{"compound": "In-Zn-O in the amorphous phase (In:Zn at. ratio 1:1)", "system": "O atom (bonded to 2 In and 2 Zn; 3.97 Å from the defect) at interstitial H (charge +1; as a hydroxyl; nearest metals In at 2.6 Å, In at 2.7 Å, In at 2.8 Å, Zn at 3.0 Å and In at 3.1 Å)", "method": "HSE06 on r2SCAN geometries", "remark": "such values missed their lab check; a learned potential made the glass", "quadrupole coupling C_Q of ¹⁷O [MHz]": 3.30}
{"compound": "A-type La2O3", "system": "vanadium at the lanthanum position, μ_tot(q = 0) = 2 μB, μ_tot(q = -1) = 3 μB", "method": "HSE06 hybrid DFT", "remark": "one vibration describes it poorly; from an extrapolated curve; such values missed their lab check", "Huang Rhys factor (charge -1, from the geometry of charge 0)": 67}
{"compound": "F-terminated monoclinic HfO2(001) (7.6 bridging F/nm²)", "system": "surface Hf atom (bonded to 4 O and 2 F, and to O of the adsorbate; 1.0 Å below the adsorbate-free surface's top heavy atom) beside intact adsorbed RuO4, adsorbed at an areal density of 0.95/nm²", "method": "HSE06 ΔSCF on r2SCAN+rVV10 geometries", "remark": "its lab check passed, but had no case like this; one of several forms of this termination; the surface is metastable, as it has a lower form; less sure for a transition metal in a compound", "core-level Hf 4f7/2 binding-energy shift (relative to the substrate's own line) [eV]": 0.15}
{"compound": "the gas-phase dissociative ionization e⁻ + MnEt(CO)4 → Mn(CO)4 + C2H5⁺ + 2 e⁻", "method": "PBE0-D3(BJ)//ωB97X-D3(BJ)", "remark": "not checked against measurements; a ground state's spin is unsure", "thermochemical threshold energy at 0 K [eV]": 10.56}
{"compound": "Hf0.5Zr0.5O2, tetragonal, S.G. P42/nmc, cation sites 6.25% Sc and 6.25% P", "system": "relaxed lattice parameters and positions (zero stress), one Hf14Zr14Sc2P2O64 SQS, no configurational averaging", "method": "HSE06 on r2SCAN+rVV10 geometries", "remark": "the same calculation in r2SCAN+rVV10 missed its lab check; the tetragonal cell is distorted, and is tetragonal only on average", "energy relative to the polar Pca21 phase [meV per formula unit]": -92.6}
{"compound": "Ir(111), with a quarter layer of O in fcc hollows (2×2)", "system": "Si atom (bonded to 2 H and 2 N) of intact adsorbed SiH2(NMe2)2, coverage 0.98 per nm²", "method": "r2SCAN+rVV10", "remark": "at best metastable, as a reacted form is lower", "shortest bond length Si-H [Å]": 1.47, "longest bond length Si-H [Å]": 1.66, "shortest bond length Si-N [Å]": 1.68, "longest bond length Si-N [Å]": 1.69, "height above the adsorbate-free surface's top heavy atom [Å]": 2.0}
{"compound": "initially bare Mo(110), then modified (added H: 10.7 per nm²)", "system": "recoil ejection of MoH from the surface, kick along the outward normal to the group MoH as a whole with ligands that it shared with its neighbours, which has 10 Mo-Mo, 2 Mo-H and 2 H-Mo bonds to the surface and whose Mo lies 1.06 Å below the highest atom, 0.84 nm² cell at 0 K, one trajectory after a recoil of 8.915 eV, the departing fragment being the kicked atoms with any ligands that hung on them, less any that have broken away", "method": "r2SCAN molecular dynamics", "rise of the departing fragment (at 132.98 fs) [Å]": 3.52, "rise of the departing fragment (at 170.59 fs) [Å]": 4.02, "rise of the departing fragment (at 207.7 fs) [Å]": 4.50}
{"compound": "cubic SrTiO3 (Pm-3m) doped with F on 1.23% of the O sites (6.2×10²⁰ cm⁻³)", "system": "periodic charge-neutral doping, pristine r2SCAN lattice constants, SOC not included", "method": "TASK on r2SCAN geometries", "remark": "the same calculation in HSE06 missed its lab check; forms that distort the whole host were lower", "computed change in the band gap on doping (between the host-like band edges) [eV]": 0.087}